{"formula": "HfO2", "sg": "Pca21", "case": "C on O's site next to a vacancy of O, charge +3, spin 1/2, on the O site with 3 Hf at a mean 2.10 Å and the O site with 4 Hf at a mean 2.18 Å, about C1 symmetry, nucleus: O with 1 C at 1.40 Å and 3 Hf at 2.07 to 2.61 Å, 1.4 Å from the atom with the most spin", "xc": "PBEsol on HSE06 geometries", "remark": "the electron may be partly the host's own", "¹⁷O isotropic hyperfine coupling constant [MHz]": -4.59, "electron–nuclear dipolar coupling constant T for ¹⁷O (A∥ = A_iso + 2T) [MHz]": -18.0, "e²qQ/h for ¹⁷O [MHz]": -6.50, "Voronoi atomic spin population ρ [electrons]": 0.110}